Computed values

## Ru (P6_3/mmc, no. 194), (0001) cleavage through a layer of substitutional Ta on Ru sites, 15.79 Ta per nm² or 1 per primitive cell of the plane, neutral cell, cut between atomic planes 2.13 Å apart
r2SCAN meta-GGA results
remark: may be of another magnetic state
cohesive stress at a rigid separation of 2.2 Å: 8.14 GPa

## ZrS2 (P-3m1, no. 164), cleavage along the (0001) plane, 1T polytype, cut between atomic planes 2.97 Å apart, with S outermost on both sides
r2SCAN+rVV10 results
cohesive stress at a rigid separation of 0.15 Å: 0.80 GPa
cohesive stress at a rigid separation of 0.3 Å: 1.25 GPa
cohesive stress at a rigid separation of 0.45 Å: 1.43 GPa
cohesive stress at a rigid separation of 0.6 Å: 1.51 GPa
cohesive stress at a rigid separation of 0.64 Å: 1.53 GPa
cohesive stress at a rigid separation of 0.8 Å: 1.46 GPa